sublimation Ga2(C7H10F6NO2)2(Me)4(s) → Ga2(C7H10F6NO2)2(Me)4(g) (C7H10F6NO2 has SMILES COCCNCC([O-])(C(F)(F)F)C(F)(F)F), hypothetical molecular crystal built by substitution into the In analogue's structure, P21/c, 2 f.u. per primitive cell by rev-vdW-DF2 (remark: this method missed its lab check on differences between like compounds; the molecule's bonds changed as the crystal relaxed, so its structure may be wrong) → zero-point energy change on sublimation -4.5 kJ mol⁻¹